## ordered In<sub>0.25</sub>Ga<sub>0.75</sub>Sb [P-43m]
MACE-MPA-0+D3(BJ) (machine-learned potential) results
longitudinal wave velocity of the polycrystalline aggregate: 3.822 km s⁻¹
aggregate shear-wave velocity V<sub>S</sub>: 2.008 km s⁻¹
Debye temperature from elastic wave velocities: 214.7 K

## MgO (magnesium monoxide) [Fm-3m]
CHGNet 0.3.0 (machine-learned potential) results
longitudinal wave velocity of the polycrystalline aggregate: 8.161 km s⁻¹
aggregate shear-wave velocity V<sub>S</sub>: 4.748 km s⁻¹
Debye temperature from elastic wave velocities: 736.9 K
observed: longitudinal speed of sound 9.7 km/s (periclase, 298 K, isotropic aggregate (VRH)), transverse speed of sound 6.049 km/s (rock salt, 300 K, Hill average of single-crystal elastic constants, ultrasonic pulse), Debye temperature 950 K (from elastic constants, approximate value)

## ordered Zn<sub>0.75</sub>Cd<sub>0.25</sub>S<sub>0.75</sub>Se<sub>0.25</sub> [Amm2]
DFT-PBE results
longitudinal wave velocity of the polycrystalline aggregate: 4.597 km s⁻¹
aggregate shear-wave velocity V<sub>S</sub>: 2.400 km s⁻¹
Debye temperature from elastic wave velocities: 283.6 K

## ordered Al<sub>0.875</sub>In<sub>0.125</sub>Sb<sub>0.875</sub>As<sub>0.125</sub> [Cm]
PET-OMAD-S (machine-learned potential) results
longitudinal wave velocity of the polycrystalline aggregate: 4.458 km s⁻¹
aggregate shear-wave velocity V<sub>S</sub>: 2.506 km s⁻¹
Debye temperature from elastic wave velocities: 270.6 K

## ordered Cd<sub>0.25</sub>Mg<sub>0.25</sub>Zn<sub>0.5</sub>O [Pm]
DFT-PBEsol results
longitudinal wave velocity of the polycrystalline aggregate: 5.640 km s⁻¹
aggregate shear-wave velocity V<sub>S</sub>: 2.482 km s⁻¹
Debye temperature from elastic wave velocities: 356.0 K

## antifluorite dipotassium monosulfide
DFT-PBE results
longitudinal wave velocity of the polycrystalline aggregate: 4.209 km s⁻¹
aggregate shear-wave velocity V<sub>S</sub>: 2.340 km s⁻¹
Debye temperature from elastic wave velocities: 237.9 K

## zincblende gallium monoarsenide
PET-MAD-S 1.6 (machine-learned potential) results
longitudinal wave velocity of the polycrystalline aggregate: 4.717 km s⁻¹
aggregate shear-wave velocity V<sub>S</sub>: 2.783 km s⁻¹
Debye temperature from elastic wave velocities: 323.6 K
observed: longitudinal speed of sound 5.2 km/s (cubic), transverse speed of sound 3.35 km/s (single crystal, 300 K, piezoelectrically active shear mode), Debye temperature 344 K (0 K)

## zincblende zinc monoxide
WC results
longitudinal wave velocity of the polycrystalline aggregate: 5.938 km s⁻¹
aggregate shear-wave velocity V<sub>S</sub>: 2.568 km s⁻¹
Debye temperature from elastic wave velocities: 379.0 K
observed: ZnO (P63mc): longitudinal speed of sound 6340 m/s, transverse speed of sound 2.84 km/s (293 K), Debye temperature 419 K (298 K, from elastic constants, sound velocities)